Computed values

[DFT (LDA)] ScPdAuZn [F4̄3m, No. 216], (110)-oriented surface, thickness t = 6.8 Å (remark: doubtful: it includes the strain energy of another functional's geometry): surface energy = 1.67 J/m²
[r2SCAN+rVV10] AgInP2Se6 [P-31c], sheet, 1 layer (remark: doubtful: it includes the strain energy of another functional's geometry): formation energy = -0.25 eV per atom
[hybrid DFT (HSE06)] RuCo₂Ni [R3m, No. 160]: calculated band gap = 0.00 eV
[DFT (PBEsol)] Pd₈AuSn₂ [C2/m, No. 12]: density of states within about 0.4 eV of the Fermi level = 0.497 states/eV per atom, shear modulus (Hill average) = 45.85 GPa, Young's modulus (Hill average) = 126.4 GPa, Poisson's ratio (Hill average) = 0.378, longitudinal speed of sound in a polycrystal = 4.356 km/s, transverse speed of sound in a polycrystal = 1.928 km/s
[hybrid DFT (HSE06)] Fe₃Pt₂Ni [C2/m, No. 12], (100)-oriented surface, thickness t = 12.8 Å: calculated band gap = 0.00 eV
[DFT (PBEsol)] CaAg₂TeSe₄ [Imma, No. 74], (110)-oriented surface, thickness t = 11.3 Å: density of states within about 0.2 eV of the Fermi level = 0.425 states/eV per atom
[WC] Zr₂Sn [Pnma, No. 62], neutral interstitial zirconium (Zrᵢ), 24-atom cell, Zr-rich growth conditions (remark: doubtful: it includes the strain energy of another functional's geometry): formation energy = 3.90 eV
[DFT (r2SCAN)] Sc₃Pd₂Al₂Ga₂ [Pm, No. 6] (remark: doubtful: the cell and its end members may not have kept one structure): energy of mixing from Sc3Pd2Ga4 and Sc3Pd2Al4 in the P-6 structure = -32.98 meV/atom